DFT results

- Sc$_5$HfCu$_4$ (P4/mmm): r2SCAN+rVV10 heat of formation -0.21 eV per atom
- Ca4P2BrI (R-3m): DFT (r2SCAN) θ$_D$ from the mean sound velocity 298.4 K